First-principles data

Crystal; Symmetry; System; Functional; Result; experimental value
HfZrS4; P3m1, trigonal; -; PET-OMat-S+D3(BJ) (machine-learned potential); "isotropic shear modulus μ (Hill approximation) 25.17 GPa; E_Hill 62.46 GPa; C11 133.7 GPa; C12 32.33 GPa; C13 9.87 GPa; C33 45.61 GPa"; -
NbTa; Cmmm, orthorhombic; with the lattice vectors of NbW; PET-MAD-S 1.6 (machine-learned potential); "isotropic shear modulus μ (Hill approximation) 27.18 GPa; E_Hill 76.72 GPa; Poisson's ratio (Voigt–Reuss–Hill average) 0.411; polycrystalline longitudinal sound velocity 3.665 km s⁻¹; polycrystalline transverse sound velocity 1.422 km s⁻¹; θ_D from the mean sound velocity 187.0 K"; unstrained Nb0.5Ta0.5 (alloy, Im-3m): Debye temperature 261 K
PbCuO2; P4/mmm, tetragonal; -; MACE-MPA-0 (machine-learned potential); "isotropic shear modulus μ (Hill approximation) 37.17 GPa; E_Hill 99.58 GPa; C11 190.0 GPa; C12 103.9 GPa; C13 62.86 GPa; C33 127.7 GPa"; -
Cd3Tl; R-3m, rhombohedral; -; MACE-MPA-0 (machine-learned potential); "isotropic shear modulus μ (Hill approximation) 3.20 GPa; E_Hill 9.25 GPa; C11 28.37 GPa; C12 24.65 GPa; C13 27.09 GPa; C33 37.85 GPa"; -
IrCu; R-3m, rhombohedral; -; SevenNet-l3i5 (machine-learned potential); "isotropic shear modulus μ (Hill approximation) 74.77 GPa; E_Hill 203.5 GPa; total energy with respect to the C2/m structure -298.4 meV atom⁻¹; Poisson's ratio (Voigt–Reuss–Hill average) 0.361; polycrystalline longitudinal sound velocity 4.697 km s⁻¹; polycrystalline transverse sound velocity 2.190 km s⁻¹"; -
Eu2SeTe; P4/mmm, tetragonal; -; PET-OMat-S (machine-learned potential); "isotropic shear modulus μ (Hill approximation) 25.89 GPa; E_Hill 63.10 GPa; C11 70.26 GPa; C12 34.18 GPa; C13 7.61 GPa; C33 97.30 GPa"; -
Bi2RuFeO6; R3; -; MACE-MPA-0 (machine-learned potential); "isotropic shear modulus μ (Hill approximation) 39.77 GPa; E_Hill 105.5 GPa; C11 170.0 GPa; C12 99.00 GPa; C13 68.89 GPa; C33 122.6 GPa"; -
MgCdAl4O8; F-43m; -; SevenNet-l3i5 (machine-learned potential); "isotropic shear modulus μ (Hill approximation) 74.97 GPa; E_Hill 197.9 GPa; C11 240.7 GPa; C12 154.5 GPa; C44 108.6 GPa; Poisson's ratio (Voigt–Reuss–Hill average) 0.320"; -